Computed values

## reactant complex of the gas-phase oxidative addition Ru(CH3)Cp(CO) + CH3OH → RuH(CH3O)(CH3)Cp(CO), S = 0
PW6B95-D3(BJ)//ωB97X-D3(BJ) results
remark: not checked against measurements
H − H(separated reactants) at 298 K: -69.4 kJ mol⁻¹

## pre-reaction complex of the gas-phase ligand exchange Nb(C2H5)F4 + Zn(C2H5)2 → Nb(C2H5)2F3 + Zn(C2H5)F, S = 0
r²SCAN-D4//ωB97X-D3(BJ) results
remark: not checked against measurements
H − H(separated reactants) at 298 K: -21.7 kJ mol⁻¹

## an intermediate of the gas-phase ligand exchange Mo(CH2CHCH2)4 + AlH3 → MoH(CH2CHCH2)3 + AlH2(CH2CHCH2), singlet, with both the old and the new bonds
PW6B95-D3(BJ)//ωB97X-D3(BJ) results
remark: not checked against measurements
H − H(separated reactants) at 298 K: -73.7 kJ mol⁻¹

## the product complex of the gas-phase silylation Ru(Me-amd)2(CO)2 + SiH2Cl2 → Ru(Me-amd)(SiHCl2)(CO)2 + HMe-amd, singlet; HMe-amd: N,N'-dimethylacetamidine, Me-amd: N,N'-dimethylacetamidinate
PW6B95-D3(BJ)//ωB97X-D3(BJ) results
remark: not checked against measurements
H − H(separated reactants) at 298 K: -138.9 kJ mol⁻¹

## pre-reaction complex of the gas-phase ligand exchange CrO2Cl2 + AlI3 → CrO2ClI + AlClI2, S = 0
PW6B95-D3(BJ)//ωB97X-D3(BJ) results
remark: not checked against measurements
H − H(separated reactants) at 298 K: -68.9 kJ mol⁻¹

## the reactant complex of the gas-phase protolysis Rh(cod)Cp + HBr → Rh(cod)Br + CpH, singlet; cod: 1,5-cyclooctadiene
PW6B95-D3(BJ)//ωB97X-D3(BJ) results
remark: not checked against measurements
H − H(separated reactants) at 298 K: -28.5 kJ mol⁻¹

## product complex of the gas-phase abstraction Ru(EtCp)(dmpd) + F → Ru(cyclo[C(CHCH3)CHCHCHCH])(dmpd) + HF, doublet; dmpd: 2,4-dimethylpentadienyl
ωB97M-V//ωB97X-D3(BJ) results
remark: not checked against measurements
H − H(separated reactants) at 298 K: -222.8 kJ mol⁻¹

## the reactant complex of the gas-phase protolysis HfF4 + H2O2 → Hf(OOH)F3 + HF, singlet
PBE0-D3(BJ)//ωB97X-D3(BJ) results
remark: not checked against measurements
H − H(separated reactants) at 298 K: -66.4 kJ mol⁻¹

## gas-phase pre-insertion complex of MoI4 and SiF2 leading to Mo(SiF2I)I3, S = 1
PW6B95-D3(BJ)//ωB97X-D3(BJ) results
remark: not checked against measurements
H − H(separated reactants) at 298 K: -20.3 kJ mol⁻¹

## product complex of the gas-phase ligand exchange Ni(CH2CHCH2)Cp + SiH2I2 → NiCpI + SiH2ICH2CHCH2, S = 0
PW6B95-D3(BJ)//ωB97X-D3(BJ) results
remark: not checked against measurements
H − H(separated reactants) at 298 K: -63.9 kJ mol⁻¹

## the reactant complex of the gas-phase ligand exchange Mo(N(CH3)2)4 + Al(CH3)3 → Mo(N(CH3)2)3(CH3) + Al(N(CH3)2)(CH3)2, singlet
ωB97M-V//ωB97X-D3(BJ) (ωB97X-V for some structures) results
remark: not checked against measurements; spin-contaminated
H − H(separated reactants) at 298 K: -101.9 kJ mol⁻¹

## product complex of the gas-phase ligand exchange Rh(acac)(cod) + SiCl4 → Rh(cod)Cl + SiCl3OC(CH3)(CHC(CH3)(O)), singlet; acac: acetylacetonate, cod: 1,5-cyclooctadiene
r²SCAN-D4//ωB97X-D3(BJ) results
remark: not checked against measurements
H − H(separated reactants) at 298 K: -31.5 kJ mol⁻¹